Compound  Symmetry  System  Functional  Result
WC-type molybdenum mononitride  P-6m2, hexagonal  -  DFT-PBE  electronic density of states near the Fermi level (within about 0.2 eV) 0.527 states/eV per atom; average band velocity magnitude at EF 6.472 10⁵ m/s
orthorhombic MnPtPdNi  Pmmm, orthorhombic  lattice parameters set to MnCoPdNi values  DFT-PBE  electronic density of states near the Fermi level (within about 0.2 eV) 0.891 states/eV per atom; average band velocity magnitude at EF 3.128 10⁵ m/s; DOS spin polarization near EF 10.59 %; maximum atom-resolved spin moment 3.321 μ_B